Computed values

[hybrid DFT (HSE06)] NiTeO4 (P2_1/c): theoretical band gap = 2.56 eV
[the study of a defect (r²SCAN, along one configuration coordinate)] Li3PaS4 (P2/c), P_S: defect's Huang-Rhys factor = 14.5, room-temperature width of the acceptor's emission band = 0.41 eV